BiCu3SnS4 in Pm / r2SCAN+rVV10 / energy above competing phases 37 meV/atom / cohesive energy 3.77 eV/atom / states at Fermi level 0.39 per eV per atom
Mg2Hf3Ta2N8H2 in R-3m / DFT-r2SCAN / energy above competing phases 37 meV/atom
Cr5AlC4 in P6_3/mmc / DFT-r2SCAN / energy above competing phases 53 meV/atom / states at Fermi level 0.65 per eV per atom
GdNi3O6 in P21/c / r2SCAN+U / energy above competing phases 92 meV/atom